Calculated properties

Ti2NiMgO6 in R3, rhombohedral was studied in r2SCAN+U, where its gap slope with pressure equals -4.2 meV/GPa, its calculated gap slope with log volume equals 0.79 eV, its calculated least direct gap slope with log volume equals 0.79 eV, its log moment slope with log volume equals 0.04 and its hydrostatic bulk modulus equals 188 GPa. Within r2SCAN meta-GGA, Ag2Cu in P4/nmm, tetragonal is found to have a mean interband ε2 from 800 to 2500 nm of 5.5. Ca2IrCu3Sn4 in P-4m2 was studied in r2SCAN meta-GGA, where its electrons per atom (filled shells, Ir 5d) equals 8.3, its band centre from the Fermi level (filled shells, Ir 5d) equals -2.56 eV, its electrons per atom (filled shells, Cu 3d) equals 9.8, its band centre from the Fermi level (filled shells, Cu 3d) equals -3.41 eV, its electrons per atom (filled shells, Sn 5s) equals 1.5 and its band centre from the Fermi level (filled shells, Sn 5s) equals -7.73 eV. Nb2Cs3Cl9 in P6_3/mmc, hexagonal was studied in r2SCAN+rVV10, where its shear modulus equals 9.7 GPa, its Young's modulus equals 24.4 GPa, its Poisson ratio equals 0.26, its density equals 3.71 g/cm³, its hydrostatic bulk modulus equals 17.1 GPa and its universal anisotropy index equals 0.09. Bi24O33(AsO4)2 in P222 was studied in r2SCAN meta-GGA, where its volume equals 16.3 Å³/atom. YFeGe2 in Pnma was studied in r2SCAN meta-GGA, where its magnetic moment equals 0.00 μB/atom. Rb3Ag2NpBr9 in P-3m1 was studied in r2SCAN+rVV10, where its nearest neighbours (Ag–Br) equals 2.70 Å, its nearest neighbours (Np–Br) equals 2.76 Å and its nearest neighbours (Rb–Br) equals 3.49 Å. GaLaBa2Se5 in P-1, triclinic was studied in r2SCAN+rVV10, where its elastic constant (C44) equals 18.6 GPa, its elastic constant (C55) equals 18.4 GPa, its elastic constant (C66) equals 24.6 GPa, its elastic constant (C14) equals 1.3 GPa, its elastic constant (C15) equals 0.8 GPa and its elastic constant (C16) equals -8.6 GPa. Within r2SCAN meta-GGA, ScRu6Ga5 in Cmmm is found to have a states at the Fermi level per eV per atom of its element (Sc 3d) of 0.21, a states at the Fermi level per eV per atom of its element (Ru 4d) of 1.34, a states at the Fermi level per eV per atom of its element (Ga 4s) of 0.023 and a states at the Fermi level per eV per atom of its element (Ga 4p) of 0.15. Within r2SCAN meta-GGA, SnPd2S3 in P-3m1, trigonal is found to have a mean Bader charge (Pd) of 0.30 e, a mean Bader charge (Sn) of 1.03 e and a mean Bader charge (S) of -0.55 e. K6H2Cl3F in C2/m, monoclinic was studied in r2SCAN+rVV10, where its nearest neighbours (K–F) equals 2.76 Å, its nearest neighbours (K–H) equals 2.83 Å and its nearest neighbours (K–Cl) equals 3.04 Å. Y6IrBi2 in P-62m was studied in r2SCAN+rVV10, where its bulk modulus equals 67 GPa. Within r2SCAN meta-GGA, NiSc6Sb2 in P-62m, hexagonal is found to have an elastic constant (C11) of 143 GPa, an elastic constant (C12) of 50.5 GPa, an elastic constant (C13) of 53.6 GPa, an elastic constant (C33) of 111 GPa and an elastic constant (C44) of 56.0 GPa. AuPtLa2 in Amm2, orthorhombic was studied in r2SCAN meta-GGA, where its volume equals 26.5 Å³/atom. Al3CrY3Ge2 in P-62m, hexagonal was studied in r2SCAN meta-GGA, where its magnetic moment equals 0.00 μB/atom. Mg6Ag5Ga in Cmmm was studied in r2SCAN meta-GGA, where its width of hyperbolic range equals 0.00 eV and its mean interband ε2 from 800 to 2500 nm equals 42. TlTe2S4 in C2 was studied in r2SCAN+rVV10, where its volume equals 29.0 Å³/atom. Within r2SCAN meta-GGA, YCo2Ga in R-3m is found to have a mean Bader basin volume (Y) of 17.8 Å³, a mean Bader basin volume (Co) of 17.5 Å³ and a mean Bader basin volume (Ga) of 19.3 Å³. Within r2SCAN+rVV10, Ba5Sb2OS in P4/mmm, tetragonal is found to have a formation energy of -1.89 eV/atom. GaPtPdNi in F-43m, cubic was studied in r2SCAN meta-GGA, where its states at Fermi level with spin-orbit coupling equals 0.58 per eV per atom. HgCsBr2 in I-42m, tetragonal was studied in HSE06 hybrid DFT, where its calculated least direct gap equals 1.27 eV, its calculated band gap with spin-orbit coupling equals 1.28 eV and its calculated least direct gap with spin-orbit coupling equals 1.28 eV. Sr4KSb3O12 in Im-3m, cubic was studied in HSE06 hybrid DFT, where its calculated band gap with spin-orbit coupling equals 4.19 eV. Cs2K3TlCl6 in C2/m was studied in r2SCAN+rVV10, where its distance to the next valence band equals 0.63 eV. Within HSE06 hybrid DFT, Fe2Cs6O5 in C2/m, monoclinic is found to have a sizes of the largest moments within atomic spheres (Fe) of 3.25 μB and a sizes of the largest moments within atomic spheres (O) of 0.13 μB. Within r2SCAN meta-GGA, VMnCuS4 in Imma, orthorhombic is found to have a states at the Fermi level per eV per atom of its element (Cu 3d) of 0.21, a states at the Fermi level per eV per atom of its element (Mn 3d) of 0.22, a states at the Fermi level per eV per atom of its element (V 3d) of 0.73 and a states at the Fermi level per eV per atom of its element (S 3p) of 0.24. Within r2SCAN meta-GGA, FePd2Te2 in Ibam is found to have a states at the Fermi level of 0.43 per eV per atom. Within r2SCAN+rVV10, Ba6Sb2PSe in P21/c is found to have a magnetisation of 0.027 T and a spin polarisation at Fermi level of 95 %. Zr3SiO8 in I-42m, tetragonal was studied in GW (G₀W₀@r2SCAN), where its calculated band gap equals 6.15 eV. The 119Sn Mössbauer parameters of Sn3Ti5N in P6_3/mcm, hexagonal was studied in r2SCAN meta-GGA, where its isomer shift against CaSnO3 or SnO2 (Sn) equals 1.72 mm/s, its quadrupole splitting (Sn) equals 1.55 mm/s, its field gradient Vzz (Sn) equals -17.6 ×10²¹ V/m² and its field gradient's asymmetry (Sn) equals 0.59. CeAgTlCl6 in P-31c, trigonal was studied in r2SCAN+rVV10, where its mean Bader charge (Tl) equals 0.81 e, its mean Bader charge (Ag) equals 0.66 e, its mean Bader charge (Ce) equals 2.21 e and its mean Bader charge (Cl) equals -0.61 e. Within r2SCAN+rVV10 shifted to the HSE06 gap, RbCs5Cl6 in C2/m, monoclinic is found to have a refractive index at long wavelengths of 1.57, an electronic permittivity of 2.47, a refractive index at 589 nm of 1.59, a birefringence at long wavelengths of 0.000, a birefringence at 589 nm of 0.000 and a Abbe number of 49. Within r2SCAN meta-GGA, InSbF6 in C2/m, monoclinic is found to have a hole mass (along b) of 0.89 m_e, a hole mass (along c) of 1.1 m_e and a hole mass (normal to the bc plane) of 6.4 m_e.